crystal  symmetry  theory  volume [Å³/atom]
La2Sc3Ge4  P21/c  r2SCAN  23
Tl4CaPu3O12  #229  r2SCAN  16
CaPdNpO6  #163  r2SCAN  14
Mg3IrSi3  #12  r2SCAN  17
ScTaRu2  P4/mmm  r2SCAN  16
SrIrIn4  Cmcm  r2SCAN  24
CuMgZn2S4  #121  r2SCAN  20
Zr4SiC2  Cmcm  r2SCAN  16
MgCoNiSn  #216  r2SCAN  14
IrPd4Pt15  #123  r2SCAN  15
CaNiIn  #12  r2SCAN  22
Rb2TaBr5Cl  #107  r2SCAN+rVV10  31
NbAl2  #63  r2SCAN  16
PdInGa3  P21/m  r2SCAN  18
TiZnSn  #38  r2SCAN  18
C9H14N2O2S  #2  r2SCAN+rVV10  9
Mg5Pt2  #72  r2SCAN  18
TaCrB2  #38  r2SCAN  10
Cu10ZnAl6  P-31m  r2SCAN  13
ScRh4Ge2  #62  r2SCAN  15
Ce5AmN6  #12  r2SCAN  16
CsBiCuF6  P1  r2SCAN+U  20
NbSiSb  P4/nmm  r2SCAN  18
Ba3Au2P4  C2/m  r2SCAN+rVV10  25
W2CuP3  #12  r2SCAN  14
Ni5GaTe2  I4/mmm  r2SCAN+rVV10  16
CaNiGe2O6  #14  r2SCAN+U  12
Ti4Nb5In2  #12  r2SCAN  18
LiPbVCl6  P312  r2SCAN+U  25
CsNiFe2Cl8  #12  r2SCAN+U+rVV10  27
Y8Ga3Te4S  #166  r2SCAN+rVV10  27
Cu3NiO(PO4)2  P21/c  r2SCAN+U  11